Computed values

When tetragonal zircon VBiO4 (+2.25% [001] uniaxial strain, lateral dimensions fixed) is calculated with LDA, the total energy per atom referenced to zero strain is 6.028 meV per atom and the uniaxial stress σ (positive in tension) is 6.287 GPa.

When MgCd2HgS4 (magnesium cadmium mercury sulfide) (space group I-42m) (-0.8% uniaxial deformation along [100]) is calculated with MACE-MPA-0 (machine-learned potential), the total energy per atom referenced to zero strain is 0.108 meV per atom and the uniaxial stress σ (positive in tension) is -0.167 GPa.

When intermetallic TiTaCu5Pt (space group Pmm2) (-3.6% (001) biaxial strain, out-of-plane dimension fixed) is calculated with PET-MAD-S 1.6 (machine-learned potential), the total energy per atom referenced to zero strain is 44.70 meV per atom and the average of the two in-plane principal stresses (tension taken as positive) is -16.12 GPa.

When PbSnO3 (lead tin oxide) (space group C2/m) (biaxial ε∥ = -1.5%, (001) plane) is calculated with rev-vdW-DF2, the total energy per atom referenced to zero strain is 4.975 meV per atom and the average of the two in-plane principal stresses (tension taken as positive) is -3.257 GPa.

When BaS (barium sulfide) (space group P6_3/mmc) (+6.75% [0001]/[11-20] shear strain) is calculated with PET-OMat-S (machine-learned potential), the total energy per atom referenced to zero strain is 10.28 meV per atom and the stress in shear is 1.462 GPa.

When intermetallic Ni5Cu (space group P-6m2) (+1.5% (0001) biaxial strain, out-of-plane dimension fixed) is calculated with LDA, the total energy per atom referenced to zero strain is 8.105 meV per atom and the average of the two in-plane principal stresses (tension taken as positive) is 7.725 GPa.

We ran PET-MAD-S 1.6 (machine-learned potential) on TiLaNO2 (space group I2_12_12_1) (biaxial ε∥ = +2%, (001) plane) and found that its total energy per atom referenced to zero strain is 10.87 meV per atom and its average of the two in-plane principal stresses (tension taken as positive) is 6.876 GPa.

When ordered Al0.5Ga0.5N (space group P3m1) (+2.4% uniaxial deformation along [11-20]) is calculated with MACE-MPA-0+D3(BJ) (machine-learned potential), the total energy per atom referenced to zero strain is 5.053 meV per atom and the uniaxial stress σ (positive in tension) is 6.069 GPa.

We ran PBEsol on AlAgF6 (aluminum silver fluoride) (space group R-3) (-3% [0001] uniaxial strain, lateral dimensions fixed) and found that its total energy per atom referenced to zero strain is 4.556 meV per atom and its uniaxial stress σ (positive in tension) is -2.934 GPa.

When orthorhombic Cr2B (+4.5% uniaxial deformation along [100]) is calculated with r2SCAN, the total energy per atom referenced to zero strain is 27.53 meV per atom and the uniaxial stress σ (positive in tension) is 20.75 GPa.

When Al5In2Sb6As (space group R3m) (-4.5% (0001) biaxial strain, out-of-plane dimension fixed) is calculated with r2SCAN (remark: doubtful: two programs disagree under PBEsol), the total energy per atom referenced to zero strain is 55.23 meV per atom.

We ran PET-MAD-S 1.6 (machine-learned potential) on GaBP2 (space group P3m1) (+1.6% biaxial strain in the (11-20) plane, other dimensions held) and found that its total energy per atom referenced to zero strain is 7.553 meV per atom and its average of the two in-plane principal stresses (tension taken as positive) is 4.578 GPa.

When Mo3S2Se4 (space group Cm) (biaxial ε∥ = +1.5%, (001) plane) is calculated with rev-vdW-DF2, the total energy per atom referenced to zero strain is 2.908 meV per atom and the average of the two in-plane principal stresses (tension taken as positive) is 1.691 GPa.

We ran CHGNet 0.3.0+D3(BJ) (machine-learned potential) on Bi2Se2Te (space group R3m) (+3% (0001) biaxial strain, out-of-plane dimension fixed) (remark: doubtful: it relaxed to a cell whose proportions differ from the given one's by over 8%) and found that its total energy per atom referenced to zero strain is 11.86 meV per atom and its average of the two in-plane principal stresses (tension taken as positive) is 1.788 GPa.

We ran r2SCAN+SOC on LiLu2NbO6 (lithium lutetium niobium oxide) (space group P2_1/c) (+1.6% (010) biaxial strain, out-of-plane dimension fixed) and found that its total energy per atom referenced to zero strain is 4.016 meV per atom and its average of the two in-plane principal stresses (tension taken as positive) is 3.347 GPa.

When Mo3CrAl2C2 (molybdenum chromium aluminum carbide) (space group P3m1) (+2.25% [1-100]/[11-20] shear strain) is calculated with SevenNet-0 (machine-learned potential), the total energy per atom referenced to zero strain is 1.223 meV per atom and the stress in shear is 1.355 GPa.

When intermetallic Fe5Co4Pt (space group P4/mmm) (+3.6% [001] uniaxial strain, lateral dimensions fixed) is calculated with EAM (force field) (remark: doubtful: it relaxed to a cell whose proportions differ from the given one's by over 8%), the total energy per atom referenced to zero strain is 10.35 meV per atom and the uniaxial stress σ (positive in tension) is 7.720 GPa.

We ran Stillinger-Weber (force field) on ZnTe (zinc telluride) (space group P6_422) (biaxial ε∥ = -1.2%, (11-20) plane) (remark: doubtful: it relaxed to a cell whose proportions differ from the given one's by over 8%) and found that its total energy per atom referenced to zero strain is 1.680 meV per atom and its average of the two in-plane principal stresses (tension taken as positive) is -0.898 GPa.

We ran PBEsol on Y6ScGaN8 (yttrium scandium gallium nitride) (space group P2/m) (biaxial ε∥ = -3%, (001) plane) and found that its total energy per atom referenced to zero strain is 31.00 meV per atom and its average of the two in-plane principal stresses (tension taken as positive) is -12.82 GPa.

When TiHf2VO8 (titanium hafnium vanadium oxide) (space group C222) (biaxial ε∥ = +2%, (100) plane) is calculated with CHGNet 0.3.0 (machine-learned potential), the total energy per atom referenced to zero strain is 4.505 meV per atom and the average of the two in-plane principal stresses (tension taken as positive) is 2.930 GPa.

We ran rVV10 on laitakarite (Bi4Se3) (space group R-3m) (-2% biaxial strain in the (10-10) plane) and found that its total energy per atom referenced to zero strain is 4.587 meV per atom and its average of the two in-plane principal stresses (tension taken as positive) is -1.222 GPa.

When 2H-Si (+2.25% [11-20]/[0001] shear strain) is calculated with PBEsol, the total energy per atom referenced to zero strain is 1.500 meV per atom and the stress in shear is 1.067 GPa.

When BrI (space group Cmcm) (-3% (001) biaxial strain, out-of-plane dimension fixed) is calculated with r2SCAN+D3(BJ) (remark: doubtful: two programs disagree under rev-vdW-DF2), the total energy per atom referenced to zero strain is 4.879 meV per atom.

We ran MACE-MPA-0+D3(BJ) (machine-learned potential) on SnGeBi4Te8 (space group Cm) (+3% [010] uniaxial strain, lateral dimensions fixed) and found that its total energy per atom referenced to zero strain is 5.714 meV per atom and its uniaxial stress σ (positive in tension) is 1.812 GPa.

We ran PET-OMat-S (machine-learned potential) on intermetallic CaTiIrAl (space group P4/nmm) (biaxial ε∥ = -0.5%, (110) plane) and found that its total energy per atom referenced to zero strain is 0.434 meV per atom and its average of the two in-plane principal stresses (tension taken as positive) is -0.759 GPa.

When intermetallic TiWAl6 (space group C2/m) (+0.5% uniaxial deformation along [100]) is calculated with EAM (force field) (remark: doubtful: it relaxed to a cell whose proportions differ from the given one's by over 8%), the total energy per atom referenced to zero strain is 0.071 meV per atom and the uniaxial stress σ (positive in tension) is 0.262 GPa.

When intermetallic Sc4Pt3Zn (space group P4/mmm) (biaxial ε∥ = +0.8%, (001) plane) is calculated with r2SCAN (remark: doubtful), the total energy per atom referenced to zero strain is 1.624 meV per atom.

When defect chalcopyrite CdAl2Se4 (space group I-4) (+1.6% biaxial strain in the (001) plane) is calculated with r2SCAN, the total energy per atom referenced to zero strain is 1.590 meV per atom and the average of the two in-plane principal stresses (tension taken as positive) is 0.647 GPa.

We ran PBEsol on Sc2GaF9 (scandium gallium fluoride) (space group P-3m1) (-1.2% uniaxial deformation along [0001]) and found that its total energy per atom referenced to zero strain is 0.436 meV per atom and its uniaxial stress σ (positive in tension) is -0.738 GPa.

We ran PET-OMat-S (machine-learned potential) on Pb2YNbO6 (lead yttrium niobium oxide) (space group C2/m) (biaxial ε∥ = +1.6%, (001) plane) and found that its total energy per atom referenced to zero strain is 4.251 meV per atom and its average of the two in-plane principal stresses (tension taken as positive) is 2.855 GPa.

When Mg6Si2NF (space group Fm-3m) (biaxial ε∥ = +0.8%, (111) plane) is calculated with PBEsol, the total energy per atom referenced to zero strain is 0.911 meV per atom and the average of the two in-plane principal stresses (tension taken as positive) is 1.161 GPa.

When h-Al2Ti (biaxial ε∥ = +2.25%, (100) plane) is calculated with PET-OMat-S (machine-learned potential), the total energy per atom referenced to zero strain is 9.177 meV per atom and the average of the two in-plane principal stresses (tension taken as positive) is 4.060 GPa.